First-principles data

Compound & Case & Functional & eQV_zz/h at the ⁷⁵As nucleus [MHz] & EFG asymmetry (V_xx − V_yy)/V_zz & N↑ − N↓ in the atom's Voronoi cell [electrons] & s contribution to the site's PAW-sphere spin magnetisation [electrons] & net p-electron spin within the atom's projector augmented-wave sphere [electrons] & d-projected spin magnetization within the atom's PAW sphere [electrons] \\
\hline
zincblende GaAs & oxygen-gallium pair (O_{As}–Ga_{As}), charge 0, spin 1/2, about C1 symmetry, nucleus: As with 4 Ga at 2.45 to 2.50 Å, 4.04 Å from the atom with the most spin & HSE06 & 17.2 & 0.80 & 0.060 & 0.003 & 0.031 & 0.001 \\